compound	space group	case	functional	remark	result
β-Si$_3$N$_4$	-	oxygen interstitial next to the oxygen interstitial ($\mathrm{O_{i}}$–$\mathrm{O_{i}}$), total magnetization (μB): 0 for q = 0, 1 for q = -1, metastable minimum for q = -1	r2SCAN meta-GGA	a lower electronic state was found; other motions may carry the capture; such barriers missed their lab check, and real ones can be far lower	Marcus capture barrier (electron capture at charge 0) 1.01 eV
4H-SiC	P6$_3$mc	substitutional nitrogen impurity at the carbon site next to a silicon vacancy ($\mathrm{N_{C}}$–$\mathrm{V_{Si}}$), hk configuration, C(h) and Si(k) sites, total magnetic moment 1 μ_B for q = 0 and 2 μ_B for q = -1	DD-r2SCAN	may be a broken-symmetry spin state; such barriers missed their lab check, and real ones can be far lower	Marcus capture barrier (electron capture at charge 0) 2.10 eV; classical capture barrier from the configuration-coordinate curves (hole capture at charge -1) 1.54 eV; Marcus capture barrier (hole capture at charge -1) 1.64 eV